## Ti2Fe in I4/mmm
DFT (PBEsol) results
second-order elastic constant C13: 102.9 GPa
second-order elastic constant C33: 263.8 GPa
second-order elastic constant C44: 59.95 GPa
VRH Poisson's ratio: 0.315
longitudinal wave velocity of the polycrystalline aggregate: 6.474 km s⁻¹
S-wave velocity of the polycrystalline material: 3.363 km s⁻¹

## Ti5Co4Al in P4/mmm
r2SCAN meta-GGA results
remark: doubtful: it relaxed to a cell whose proportions differ from the given one's by over 8%
second-order elastic constant C13: 112.5 GPa
second-order elastic constant C33: 218.1 GPa
second-order elastic constant C44: 94.38 GPa
maximum local spin moment: 1.484 μ_B
VRH Poisson's ratio: 0.271
longitudinal wave velocity of the polycrystalline aggregate: 6.539 km s⁻¹

## Mg2Pb3S4Se in R-3m
DFT (PBEsol) results
second-order elastic constant C13: 48.67 GPa
second-order elastic constant C33: 105.9 GPa
second-order elastic constant C44: 44.75 GPa
VRH Poisson's ratio: 0.284
longitudinal wave velocity of the polycrystalline aggregate: 4.114 km s⁻¹
S-wave velocity of the polycrystalline material: 2.260 km s⁻¹

## MnPd4 in I4/m
DFT (PBEsol) results
remark: not the ground state
second-order elastic constant C13: 161.8 GPa
second-order elastic constant C33: 215.5 GPa
second-order elastic constant C44: 93.08 GPa
maximum local spin moment: 3.983 μ_B
VRH Poisson's ratio: 0.355
longitudinal wave velocity of the polycrystalline aggregate: 4.845 km s⁻¹

## Co2Cu5 in R-3m
DFT (PBEsol) results
second-order elastic constant C13: 106.0 GPa
second-order elastic constant C33: 326.8 GPa
second-order elastic constant C44: 58.29 GPa
maximum local spin moment: 1.630 μ_B
VRH Poisson's ratio: 0.322
longitudinal wave velocity of the polycrystalline aggregate: 5.531 km s⁻¹

## SrMnNiAs2 in I-4m2
DFT (PBEsol) results
second-order elastic constant C13: 57.88 GPa
second-order elastic constant C33: 69.20 GPa
second-order elastic constant C44: 37.44 GPa
maximum local spin moment: 2.839 μ_B
VRH Poisson's ratio: 0.311
longitudinal wave velocity of the polycrystalline aggregate: 4.130 km s⁻¹

## CoCu8 in I4/mmm
DFT (PBEsol) results
second-order elastic constant C13: 152.4 GPa
second-order elastic constant C33: 211.1 GPa
second-order elastic constant C44: 101.1 GPa
maximum local spin moment: 1.137 μ_B
VRH Poisson's ratio: 0.341
longitudinal wave velocity of the polycrystalline aggregate: 5.215 km s⁻¹

## Fe7Si in I4/mmm
DFT (PBEsol) results
second-order elastic constant C13: 175.3 GPa
second-order elastic constant C33: 312.7 GPa
second-order elastic constant C44: 158.9 GPa
maximum local spin moment: 2.290 μ_B
VRH Poisson's ratio: 0.286
longitudinal wave velocity of the polycrystalline aggregate: 6.616 km s⁻¹

## MgZr2Sn in I4/mmm
DFT (PBEsol) results
second-order elastic constant C13: 71.65 GPa
second-order elastic constant C33: 137.4 GPa
second-order elastic constant C44: 81.88 GPa
VRH Poisson's ratio: 0.272
longitudinal wave velocity of the polycrystalline aggregate: 5.039 km s⁻¹
S-wave velocity of the polycrystalline material: 2.821 km s⁻¹

## Ru4Co9Cu in P3m1
DFT (PBEsol) results
second-order elastic constant C13: 147.2 GPa
second-order elastic constant C33: 457.4 GPa
second-order elastic constant C44: 105.8 GPa
maximum local spin moment: 1.658 μ_B
VRH Poisson's ratio: 0.294

## Co2Pd3Ni in P3m1
DFT (PBEsol) results
second-order elastic constant C13: 138.4 GPa
second-order elastic constant C33: 348.8 GPa
second-order elastic constant C44: 48.92 GPa
maximum local spin moment: 1.855 μ_B
VRH Poisson's ratio: 0.344
longitudinal wave velocity of the polycrystalline aggregate: 5.385 km s⁻¹

## MnNi5 in P-62m
DFT (PBEsol) results
second-order elastic constant C13: 120.6 GPa
second-order elastic constant C33: 397.4 GPa
second-order elastic constant C44: 74.10 GPa
maximum local spin moment: 2.913 μ_B
VRH Poisson's ratio: 0.305
longitudinal wave velocity of the polycrystalline aggregate: 5.949 km s⁻¹

## MnNbO4 in I-4m2
DFT (PBEsol) results
second-order elastic constant C13: 120.7 GPa
second-order elastic constant C33: 157.5 GPa
second-order elastic constant C44: 37.99 GPa
maximum local spin moment: 3.540 μ_B
VRH Poisson's ratio: 0.354
longitudinal wave velocity of the polycrystalline aggregate: 6.779 km s⁻¹

## Pt3Ni4 in R-3m
DFT (PBEsol) results
second-order elastic constant C13: 156.1 GPa
second-order elastic constant C33: 377.1 GPa
second-order elastic constant C44: 51.73 GPa
maximum local spin moment: 0.705 μ_B
VRH Poisson's ratio: 0.347
longitudinal wave velocity of the polycrystalline aggregate: 4.855 km s⁻¹

## Rh3NiGa2 in P-3m1
DFT (PBEsol) results
second-order elastic constant C13: 139.3 GPa
second-order elastic constant C33: 362.3 GPa
second-order elastic constant C44: 67.71 GPa
maximum local spin moment: 0.469 μ_B
VRH Poisson's ratio: 0.353
longitudinal wave velocity of the polycrystalline aggregate: 5.415 km s⁻¹

## YGe2TaO8 in I-4m2
DFT (PBEsol) results
second-order elastic constant C13: 131.0 GPa
second-order elastic constant C33: 452.1 GPa
second-order elastic constant C44: 79.10 GPa
median optical transition energy: 8.165 eV
VRH Poisson's ratio: 0.315

## Mn4AlSnC2 in P-6m2
DFT (PBEsol) results
remark: not the ground state
second-order elastic constant C13: 106.8 GPa
second-order elastic constant C33: 262.4 GPa
second-order elastic constant C44: 90.09 GPa
maximum local spin moment: 1.781 μ_B
VRH Poisson's ratio: 0.275
longitudinal wave velocity of the polycrystalline aggregate: 6.354 km s⁻¹

## MnFe2PdNi2 in P4mm
DFT (PBEsol) results
second-order elastic constant C13: 159.3 GPa
second-order elastic constant C33: 276.7 GPa
second-order elastic constant C44: 118.1 GPa
maximum local spin moment: 3.369 μ_B
VRH Poisson's ratio: 0.298
longitudinal wave velocity of the polycrystalline aggregate: 5.635 km s⁻¹

## Al2B2P3Sb in R3m
DFT (PBEsol) results
second-order elastic constant C13: 49.06 GPa
second-order elastic constant C33: 236.0 GPa
second-order elastic constant C44: 48.48 GPa
VRH Poisson's ratio: 0.248
empirical-model Hv: 9.062 GPa
longitudinal wave velocity of the polycrystalline aggregate: 7.237 km s⁻¹

## Cs2VCl4Br2 in I4/mmm
DFT (PBEsol) results
second-order elastic constant C13: 8.26 GPa
second-order elastic constant C33: 14.74 GPa
second-order elastic constant C44: 7.06 GPa
maximum local spin moment: 0.978 μ_B
VRH Poisson's ratio: 0.285
longitudinal wave velocity of the polycrystalline aggregate: 2.253 km s⁻¹

## CaMnIrGe2 in I-4m2
DFT (PBEsol) results
second-order elastic constant C13: 81.95 GPa
second-order elastic constant C33: 183.3 GPa
second-order elastic constant C44: 62.27 GPa
maximum local spin moment: 2.644 μ_B
VRH Poisson's ratio: 0.279

## Sc3Fe8Ga in R3m
DFT (PBEsol) results
second-order elastic constant C13: 102.4 GPa
second-order elastic constant C33: 286.3 GPa
second-order elastic constant C44: 70.26 GPa
maximum local spin moment: 1.745 μ_B
VRH Poisson's ratio: 0.297

## CrPt5 in P4/mmm
DFT (PBEsol) results
second-order elastic constant C13: 216.0 GPa
second-order elastic constant C33: 399.2 GPa
second-order elastic constant C44: 89.26 GPa
maximum local spin moment: 0.382 μ_B
VRH Poisson's ratio: 0.345
longitudinal wave velocity of the polycrystalline aggregate: 4.599 km s⁻¹

## Cd4ZnS4Te in I-4m2
DFT (PBEsol) results
second-order elastic constant C13: 51.71 GPa
second-order elastic constant C33: 72.26 GPa
second-order elastic constant C44: 23.02 GPa
VRH Poisson's ratio: 0.362
longitudinal wave velocity of the polycrystalline aggregate: 4.039 km s⁻¹
S-wave velocity of the polycrystalline material: 1.878 km s⁻¹

## CoPtNi2Al2 in P4mm
r2SCAN meta-GGA results
second-order elastic constant C13: 168.1 GPa
second-order elastic constant C33: 226.1 GPa
second-order elastic constant C44: 143.5 GPa
maximum local spin moment: 1.682 μ_B
VRH Poisson's ratio: 0.315
longitudinal wave velocity of the polycrystalline aggregate: 5.484 km s⁻¹